{"formula": "rhombohedral SnCuNa₂Cl₆", "sg": "No. 146", "xc": "PET-MAD-S 1.6 (machine-learned potential)", "elastic constant C44 [GPa]": 11.76, "Poisson's ratio (Hill average)": 0.351, "longitudinal speed of sound in a polycrystal [km/s]": 4.030, "transverse speed of sound in a polycrystal [km/s]": 1.932, "elastic Debye temperature [K]": 224.4}
{"formula": "cubic ZnHf₃N", "sg": "No. 221", "xc": "MS1", "volume [Å³ per atom]": 16.5}
{"formula": "2H-molybdenum ditelluride", "sg": "No. 194", "xc": "PBEsol+DMFT", "largest lasting moment of a d shell in the paramagnet [μB]": 0.000, "largest instantaneous moment of a d shell [μB]": 1.784}
{"formula": "Ba3Mg2As4", "sg": "C2/m", "xc": "r2SCAN+SOC", "formation energy [eV per atom]": -1.21}
{"formula": "HfPtPd2", "sg": "I4/mmm", "xc": "DFT-LDA", "volume [Å³ per atom]": 15.2}
{"formula": "Zr6Zn2AlIn3", "sg": "I4mm", "xc": "HSE06 hybrid DFT", "computed band gap [eV]": 0.00}
{"formula": "monoclinic GaAlS₃", "sg": "No. 9", "xc": "r2SCAN meta-GGA", "mean electron effective mass [electron masses]": 0.35}
{"formula": "rhombohedral AlCl₃ (aluminum chloride)", "sg": "No. 148", "case": "pressure: 4.5 GPa", "xc": "r2SCAN+D3(BJ)", "lowest optical phonon at the zone centre (negative if imaginary) [cm⁻¹]": 138.4}
{"formula": "tetragonal InPdTiZr", "sg": "No. 99", "xc": "DFT (PBEsol)", "density of states within about 0.2 eV of the Fermi level [states/eV per atom]": 0.990, "shear modulus (Hill average) [GPa]": 45.36, "Young's modulus (Hill average) [GPa]": 121.2, "elastic constant C11 [GPa]": 155.3, "elastic constant C12 [GPa]": 88.89, "elastic constant C13 [GPa]": 114.9}
{"formula": "hexagonal AlPtHf", "sg": "No. 194", "case": "fixed TiPtAl cell", "xc": "WC", "density of states within about 0.2 eV of the Fermi level [states/eV per atom]": 0.474}
{"formula": "Sb4S3SeTe2", "sg": "R3m", "xc": "HSE06+D3(BJ)", "volume [Å³ per atom]": 25.6}
{"formula": "hexagonal Cu₂Ni₃Lu", "sg": "No. 191", "xc": "DFT-LDA", "density of states within about 0.4 eV of the Fermi level [states/eV per atom]": 0.811}
{"formula": "MgAu2Se4", "sg": "I41/a", "xc": "r2SCAN meta-GGA", "computed band gap [eV]": 0.41}
{"formula": "tetragonal InScDy₂O", "sg": "No. 123", "xc": "DFT (PBEsol)", "spin polarisation near the Fermi level [%]": -87.10, "largest spin moment on one atom [μB]": 4.573}
{"formula": "tetragonal NbFr₂OF₅", "sg": "No. 107", "case": "[100] axis strained uniaxially by -3%", "xc": "r2SCAN meta-GGA", "volume [Å³ per atom]": 22.8}
{"formula": "tetragonal WGe₂ (tungsten digermanide)", "sg": "No. 139", "xc": "r2SCAN meta-GGA", "density [g/cm³]": 12.10, "mean distance to the nearest neighbour [Å]": 2.667, "mean distance from Ge to its 10 nearest neighbours [Å]": 2.723, "expt.": "density 12.1 g/cm³ (MoSi2 type, X-ray density, Ge-rich limit of homogeneity range, X-ray powder diffraction)"}